First-principles data

| Compound | Symmetry | System | Theory | Result |
|---|---|---|---|---|
| MgGeS2 | P63mc | lattice fixed to that of MgSnS2 | r2SCAN+rVV10 | mean nearest-neighbor separation 2.498 Å; mean bond length between the Ge site and its 3 nearest neighbours 2.587 Å |
| OsP4 | C2221 | lattice fixed to that of FeP4 | HSE06 | mean nearest-neighbor separation 2.141 Å; mean bond length between the Os site and its 6 nearest neighbours 2.281 Å |
| YAgSe2 | C2/m | +1% (010) biaxial strain, out-of-plane dimension fixed | r2SCAN | mean nearest-neighbor separation 2.715 Å; shortest center-to-vertex distance in the Y coordination polyhedron 2.875 Å; maximum first-shell bond length around yttrium 2.906 Å |
| Y2SeO5 | Aem2 | lattice fixed to that of Bi2SeO5 | r2SCAN+D3(BJ) | mean nearest-neighbor separation 1.936 Å; avg. 1NN shell distance (Y site) 2.206 Å |
| Lu3NbN4 | Cmmm | lattice fixed to that of Sc3NbN4 | r2SCAN | mean nearest-neighbor separation 2.200 Å; mean bond length between the Lu site and its 6 nearest neighbours 2.245 Å |
| KH | Pm-3m | lattice fixed to that of RbH | HSE06 | mean nearest-neighbor separation 3.113 Å; mean bond length between the K site and its 8 nearest neighbours 3.113 Å |
| RhIn | P63/mmc | lattice fixed to that of PdIn | r2SCAN | mean nearest-neighbor separation 2.742 Å; mean bond length between the Rh site and its 8 nearest neighbours 2.760 Å |
| Ga2AlP3 | P3m1 | +2% (0001) biaxial strain, out-of-plane dimension fixed | r2SCAN | mean nearest-neighbor separation 2.379 Å; shortest center-to-vertex distance in the Al coordination polyhedron 2.380 Å; maximum first-shell bond length around aluminum 2.398 Å |
| Fr2CdH4 | I4/mmm | +1.8% shear strain between [001] and [110] | HSE06 | mean nearest-neighbor separation 2.354 Å; shortest center-to-vertex distance in the H coordination polyhedron 1.927 Å; maximum first-shell bond length around hydrogen 2.242 Å |
| Au4CuIn | C2/m | lattice fixed to that of Au4AgIn | r2SCAN | mean nearest-neighbor separation 2.892 Å; mean bond length between the Cu site and its 12 nearest neighbours 2.936 Å |
| ordered In0.2Sc0.2Al0.6N | R3m | lattice fixed to that of InGaAl3N5 | r2SCAN | mean nearest-neighbor separation 1.910 Å; mean bond length between the Sc site and its 4 nearest neighbours 2.023 Å |
| Pb3Ge2SeTe4 | R3m | lattice fixed to that of Pb3Sn2SeTe4 | PBEsol | mean nearest-neighbor separation 3.048 Å; mean bond length between the Ge site and its 6 nearest neighbours 3.067 Å |
| Ca4AsSe2Cl | I4/mmm | lattice fixed to that of Ca4AsS2Cl | r2SCAN | mean nearest-neighbor separation 2.860 Å; mean bond length between the Se site and its 6 nearest neighbours 2.904 Å |
| Sc5SbP4 | Immm | on the lattice of Y5SbP4 | r2SCAN | mean nearest-neighbor separation 2.808 Å; mean bond length between the Sc site and its 6 nearest neighbours 2.899 Å |
| Ru5Ga | Cmmm | lattice fixed to that of Fe5Ga | PBEsol | mean nearest-neighbor separation 2.385 Å; avg. 1NN shell distance (Ru site) 2.609 Å |
| InAlO3 | R3m | -3.6% (11-20) biaxial strain, out-of-plane dimension fixed | r2SCAN | mean nearest-neighbor separation 1.877 Å; shortest center-to-vertex distance in the O coordination polyhedron 1.816 Å; maximum first-shell bond length around oxygen 1.844 Å |
| ordered ZnS0.5Se0.5 | P3m1 | +1% (0001) biaxial strain, out-of-plane dimension fixed | r2SCAN | mean nearest-neighbor separation 2.378 Å; shortest center-to-vertex distance in the Se coordination polyhedron 2.439 Å; maximum first-shell bond length around selenium 2.466 Å |
| V3Pd2 | I4/mmm | lattice fixed to that of V3Au2 | r2SCAN | mean nearest-neighbor separation 2.621 Å; mean bond length between the Pd site and its 13 nearest neighbours 2.888 Å |
| 2H-WSe2 | - | +1.5% shear, axes [11-20] and [0001] | r2SCAN+D3(BJ) | mean nearest-neighbor separation 2.528 Å; shortest center-to-vertex distance in the Se coordination polyhedron 2.528 Å; maximum first-shell bond length around selenium 2.529 Å |
| SnHfSiGeO7 | P1 | uniaxially strained by -3.6% along [001], zero transverse strain | r2SCAN | mean nearest-neighbor separation 1.756 Å; shortest center-to-vertex distance in the O coordination polyhedron 1.624 Å; maximum first-shell bond length around oxygen 1.766 Å |
| RbGaAsH | P3m1 | lattice fixed to that of RbAlAsH | r2SCAN | mean nearest-neighbor separation 2.112 Å; avg. 1NN shell distance (Ga site) 1.631 Å |
| Nb2CrMn | Fm-3m | uniaxially strained by +2% along [001], zero transverse strain | r2SCAN | mean nearest-neighbor separation 2.674 Å; shortest center-to-vertex distance in the Cr coordination polyhedron 2.674 Å; maximum first-shell bond length around chromium 2.674 Å |
| ordered ZrS0.75Se0.5Te0.75 | P3m1 | lattice fixed to that of Mo4S3Se2Te3 | r2SCAN+rVV10 | mean nearest-neighbor separation 2.668 Å; mean bond length between the Zr site and its 6 nearest neighbours 2.689 Å |
| Al5N2P3 | R3m | lattice fixed to that of Ga5N2P3 | r2SCAN | mean nearest-neighbor separation 2.110 Å; avg. 1NN shell distance (Al site) 2.199 Å |